We ran DFT (PBEsol) on Be₆S₅O [P31m, #157] and found that its static dielectric constant is 7.9.
We ran DFT (PBEsol) on BaHBrCl [Pm, #6] (+0.5% biaxial strain parallel to (001)) and found that its static dielectric constant is 8.9.
We ran DFT (PBEsol) on CsNa₂SbSe₄ [I4̄2m, #121] and found that its static dielectric constant is 8.3.
We ran DFT (PBEsol) on Ge₄S₇O [P1, #1] and found that its static dielectric constant is 10.1.